In experiments on SiC (F-43m), the zone-centre LO phonon is 971 cm⁻¹ (3C, single crystal, 298 K, Raman). β-SiC was studied in RPBE, where its highest Γ phonon frequency (with NAC) equals 933 cm^-1 and its zone-centre longitudinal optic mode frequency equals 933 cm^-1. As measured, InAs (F-43m) has a zone-centre LO phonon of 7.28 THz (cubic). cubic InAs (space group F-43m) was studied in HSE06+D3, where its highest Γ phonon frequency (with NAC) equals 248 cm^-1 and its zone-centre longitudinal optic mode frequency equals 248 cm^-1. V2GeC (space group P6_3/mmc) was studied in PBE+D3 (remark: the same as without the splitting, since it is a metal in PBE+D3), where its highest Γ phonon frequency (with NAC) equals 696 cm^-1. spinel Co2ZnO4 was studied in GGA-PBEsol, where its highest Γ phonon frequency (with NAC) equals 698 cm^-1. Within LDA, VYO4 (space group I4_1/amd) is found to have a highest Γ phonon frequency (with NAC) of 974 cm^-1. Within revPBE, spinel Cr2ZnO4 is found to have a highest Γ phonon frequency (with NAC) of 632 cm^-1. Within HSEsol, tetragonal MoSrO4 is found to have a highest Γ phonon frequency (with NAC) of 954 cm^-1. Experiment gives CuBr (F-43m) a zone-centre LO phonon of 164 cm⁻¹ (from phonon structure interval of free-exciton excitation spectrum, low temperature, luminescence excitation spectrum). Within PBE0, γ-CuBr (space group F-43m) is found to have a highest Γ phonon frequency (with NAC) of 159 cm^-1 and a zone-centre longitudinal optic mode frequency of 159 cm^-1. AlTa4C3 (space group P6_3/mmc) was studied in GGA-PBEsol (remark: the same as without the splitting, since it is a metal in PBEsol), where its highest Γ phonon frequency (with NAC) equals 692 cm^-1. When Ga2S3 (γ, F-43m) is measured, the zone-centre LO phonon is 10.8 THz (298 K, infrared reflectivity). Within B3LYP, monoclinic Ga2S3 (space group Cc) is found to have a highest Γ phonon frequency (with NAC) of 421 cm^-1. orthorhombic PdSe2 was studied in revPBE+D3 (remark: the same as without the splitting, since it is a metal in revPBE+D3), where its highest Γ phonon frequency (with NAC) equals 213 cm^-1. rutile MnF2 (space group P42/mnm) was studied in PBE+U, where its highest Γ phonon frequency (with NAC) equals 456 cm^-1. Within HSEsol, CdI2-type ZrSe2 is found to have a highest Γ phonon frequency (with NAC) of 274 cm^-1. AlB2-type MgB2 (space group P6/mmm) was studied in r2SCAN0 (remark: the same as without the splitting, since it is a metal in r²SCAN0), where its highest Γ phonon frequency (with NAC) equals 757 cm^-1. Within RPBE, pyrophanite (TiMnO3) (space group R-3) is found to have a highest Γ phonon frequency (with NAC) of 658 cm^-1. Measurements on AlN (F-43m) find a zone-centre LO phonon of 902 cm⁻¹ (zincblende). Within LDA, zincblende AlN is found to have a highest Γ phonon frequency (with NAC) of 902 cm^-1 and a zone-centre longitudinal optic mode frequency of 902 cm^-1. 3R-InCuO2 was studied in GGA-PBE, where its highest Γ phonon frequency (with NAC) equals 665 cm^-1. Within revPBE+D3, Ti2LiO4 spinel (remark: the same as without the splitting, since it is a metal in revPBE+D3) is found to have a highest Γ phonon frequency (with NAC) of 635 cm^-1. Experimentally, BaSe (Fm-3m) has a zone-centre LO phonon of 156 cm⁻¹. Within GGA-PBEsol, B1 BaSe is found to have a highest Γ phonon frequency (with NAC) of 169 cm^-1 and a zone-centre longitudinal optic mode frequency of 169 cm^-1. In the lab, GaSb (F-43m) shows a zone-centre LO phonon of 7.19 THz (cubic). zinc-blende GaSb (space group F-43m) was studied in r2SCAN+D3, where its highest Γ phonon frequency (with NAC) equals 236 cm^-1 and its zone-centre longitudinal optic mode frequency equals 236 cm^-1. delafossite GaCuO2 (space group R-3m) was studied in r²SCAN, where its highest Γ phonon frequency (with NAC) equals 755 cm^-1. powellite (MoCaO4) was studied in r2SCAN+D3, where its highest Γ phonon frequency (with NAC) equals 921 cm^-1. monoclinic YK3F6 was studied in r2SCANh, where its highest Γ phonon frequency (with NAC) equals 474 cm^-1. In the lab, GaP (F-43m) shows a zone-centre LO phonon of 50.1 meV, or 404 cm⁻¹ (300 K) and a zone-centre TO phonon of 367 cm⁻¹ (zincblende, Raman). Within PBEsol, harmonic, on the crystal relaxed again in that, zinc-blende GaP (space group F-43m) is found to have a highest Γ phonon frequency (with NAC) of 389 cm^-1 and a frequency of the q = 0 transverse optical mode of 357 cm^-1.